Simulation summary

Zr2VPdN (P4/mmm, no. 123) by r2SCAN -> unscreened Drude ħω_p 3.11 eV, minimum unscreened ħω_p over polarizations 1.97 eV, energy of the lowest plasmon mode 13.17 eV, opaque-surface solar absorptance α_sol 47 %, fraction of daylight transmitted by a 10-nm-thick film 22 %, spectral width of the indefinite-permittivity range 0.00 eV
Y4SiN3 (P63/mmc, no. 194) by r2SCAN -> unscreened Drude ħω_p 3.09 eV, minimum unscreened ħω_p over polarizations 1.32 eV, energy of the lowest plasmon mode 13.15 eV, −ε′/ε″ (633 nm) 0.23, opaque-surface solar absorptance α_sol 54 %, fraction of daylight transmitted by a 10-nm-thick film 58 %
Ag2Zn5Ga (I4mm) by r2SCAN -> unscreened Drude ħω_p 7.47 eV, minimum unscreened ħω_p over polarizations 6.17 eV, energy of the lowest plasmon mode 12.26 eV, −ε′/ε″ (633 nm) 1.3, opaque-surface solar absorptance α_sol 18 %, fraction of daylight transmitted by a 10-nm-thick film 14 %
SrIrGa6 (P4/mmm) by r2SCAN -> unscreened Drude ħω_p 5.23 eV, minimum unscreened ħω_p over polarizations 4.10 eV, energy of the lowest plasmon mode 14.09 eV, −ε′/ε″ (633 nm) 0.46, opaque-surface solar absorptance α_sol 36 %, fraction of daylight transmitted by a 10-nm-thick film 29 %